Calculated properties

Ba₄Cu₂O₇ (1 0 1̄) surface (space group P2₁/c), top layer Ba, then O, O and CuO, from the bulk band edges
functional: DFT-r2SCAN
electron affinity (EA): 2.49 eV

Co(BF₄)F (1 0 0) surface (space group C2/c), top layer F, then F and CoBF, from the bulk band edges
functional: DFT-HSE06
electron affinity (EA): 3.40 eV

Cs₂DyCl₅ (1 0 0) surface (space group Pnma), top layer 2 Cl, then Cs, Cl, Dy and Cs, from the bulk band edges
functional: DFT-HSE06
remark: 4f levels left out
electron affinity (EA): 1.74 eV

CuSnIrS₄ (1 0 0) surface (space group Imma), top layer a half layer of Sn, then S, from the bulk band edges
functional: DFT-HSE06
electron affinity (EA): 4.05 eV

Ba₂Bi₂O₂Se₃ (0 1 0) surface (space group C2/m), top layer Se (out of Ba₂Bi₂O₂Se₃), then Ba₂Bi₂O₂Se₂ (out of Ba₂Bi₂O₂Se₃) and Ba₂Bi₂O₂Se₃, from the bulk band edges
functional: DFT-HSE06
electron affinity (EA): 3.42 eV

bismuth(III) sulfide (1 0 0) surface (space group C2/m), top layer S, then S and Bi, from the bulk band edges
functional: DFT-HSE06
electron affinity (EA): 4.95 eV

Sr₄SnO₆ (112̄0) surface (space group R3̄c), top layer 2 Sr, then 2 O, from the bulk band edges
functional: DFT-HSE06
electron affinity (EA): 0.31 eV

MgZnSe₂ (1 0 1) surface (space group I4̄2d), top layer a half layer of Se, then Zn, from the bulk band edges
functional: DFT-HSE06
electron affinity (EA): 4.28 eV

Na2RuO3 (space group C2/c), (111) surface, ending in O over O and Na3Ru, from the bulk band edges
functional: DFT-r2SCAN
electron affinity (EA): 2.88 eV

TaS₄ (0 1 0) surface (space group C2/c), top layer S, then 2 S, from the bulk band edges
functional: r²SCAN+rVV10
electron affinity (EA): 3.65 eV

Mg₃CdTe₄ (1 0 0) surface (space group P4̄3m), top layer Mg (out of MgCd), then 2 Te, from the bulk band edges
functional: DFT-HSE06
electron affinity (EA): 4.54 eV

SrBiTaO₆ (101̄0) surface (space group P3̄1c), top layer Bi (out of BiTa), then a half layer of O, a half layer of O, Ta (out of BiTa) and Sr₂O₄, from the bulk band edges
functional: DFT-HSE06
electron affinity (EA): 3.84 eV

BiB₂O₄F (21̄1̄1) surface (space group P3₂), top layer O, then BO, from the bulk band edges
functional: DFT-HSE06
electron affinity (EA): 1.97 eV

YAgTe₂ (101̄2) surface (space group P3m1), top layer AgTe, then Y, from the bulk band edges
functional: DFT-HSE06
electron affinity (EA): 3.69 eV

Sr3Si2As4 (space group C2/c), (11-1) surface, ending in SrAs over Sr, from the bulk band edges
functional: DFT-HSE06
electron affinity (EA): 1.41 eV

KLYF (0 1 0) surface (space group P2₁/c), top layer F, then Li, from the bulk band edges
functional: DFT-r2SCAN
electron affinity (EA): 0.59 eV